First-principles data

Task: estimate the harmonic transition-state theory on rev-vdW-DF2 result for the decomposition of surface-bound CHCHCHCHCH to surface-bound CHCHCCHCH and hydrogen adatom on Rh(100) (remark: this method missed its lab check on barriers).
Answer: log10 k_f(200 °C) in s⁻¹ 12.4, log10 k_f(300 °C) in s⁻¹ 12.6, log10 k_f(400 °C) in s⁻¹ 12.7 and log₁₀(k_−1/s⁻¹), reverse step, per site with θ = 1 for each reacting adsorbate, T = 300 °C 7.8